Computed values

## O<sub>6</sub>ScY<sub>3</sub> (R-3), missing O atom (VO)
the study of a defect in DD-RSH-CAM (with r²SCAN's lattice and size correction) results
defect's donor level by DD-RSH-CAM, below the conduction-band bottom: 2.30 eV
defect's acceptor level by DD-RSH-CAM, above the valence-band top: 6.87 eV
defect's deepest level by DD-RSH-CAM, from the nearer band edge: 3.39 eV

## BrHoSe (Pmmn), Br antisite on the Se site (BrSe)
a hydrogen-like model (on r²SCAN+rVV10's band mass) results
remark: a hydrogen-like estimate; 4f levels left out
defect's donor level by DD-RSH-CAM, below the conduction-band bottom: 0.08 eV
defect's deepest level by DD-RSH-CAM, from the nearer band edge: 0.08 eV

## AlBiS<sub>3</sub> (Ama2), P interstitial (P<sub>i</sub>)
the study of a defect in DD-RSH-CAM (with r²SCAN+rVV10's lattice and size correction) results
defect's donor level by DD-RSH-CAM, below the conduction-band bottom: 1.67 eV
defect's acceptor level by DD-RSH-CAM, above the valence-band top: 1.35 eV
defect's deepest level by DD-RSH-CAM, from the nearer band edge: 1.35 eV

## ordered Mg<sub>0.5</sub>Cd<sub>0.5</sub>SiAs<sub>2</sub> (I-4), Cl interstitial (Cl<sub>i</sub>)
the study of a defect in DD-RSH-CAM (with r²SCAN's lattice and size correction) results
defect's donor level by DD-RSH-CAM, below the conduction-band bottom: 0.70 eV
defect's acceptor level by DD-RSH-CAM, above the valence-band top: 1.29 eV
defect's deepest level by DD-RSH-CAM, from the nearer band edge: 0.70 eV

## ordered Hg<sub>0.5</sub>Cd<sub>0.25</sub>Zn<sub>0.25</sub>S (I-42m), O interstitial (O<sub>i</sub>)
the study of a defect in DD-RSH-CAM (with r²SCAN's lattice and size correction) results
defect's donor level by DD-RSH-CAM, below the conduction-band bottom: 1.12 eV
defect's deepest level by DD-RSH-CAM, from the nearer band edge: 0.62 eV

## InO<sub>6</sub>Y<sub>3</sub> (R-3), O self-interstitial (O<sub>i</sub>)
the study of a defect in DD-RSH-CAM (with r²SCAN's lattice and size correction) results
defect's donor level by DD-RSH-CAM, below the conduction-band bottom: 4.75 eV
defect's acceptor level by DD-RSH-CAM, above the valence-band top: 3.61 eV
defect's deepest level by DD-RSH-CAM, from the nearer band edge: 2.96 eV

## AsBa<sub>2</sub>IS<sub>3</sub> (Pnma), S antisite on the I site (SI)
the study of a defect in DD-RSH-CAM (with r²SCAN+rVV10's lattice and size correction) results
defect's donor level by DD-RSH-CAM, below the conduction-band bottom: 2.48 eV
defect's acceptor level by DD-RSH-CAM, above the valence-band top: 1.64 eV
defect's deepest level by DD-RSH-CAM, from the nearer band edge: 1.64 eV

## PdSi<sub>64</sub> (P-43m), Zn interstitial (Zn<sub>i</sub>)
the study of a defect in DD-RSH-CAM (with r²SCAN's lattice and size correction) results
defect's donor level by DD-RSH-CAM, below the conduction-band bottom: 0.39 eV
defect's deepest level by DD-RSH-CAM, from the nearer band edge: 0.51 eV